{"formula": "S-decorated Σ5(001) twist GB in fcc-Cu", "case": "substituting for Cu, 3.13 solute atoms per nm²", "xc": "r2SCAN meta-GGA", "remark": "the solute changed the boundary's structure", "d_min(S-Cu) [Å]": 2.32, "Bader charge on the sulfur solute [e]": -0.83, "additional expansion perpendicular to the boundary plane vs. the clean boundary [Å]": 0.03}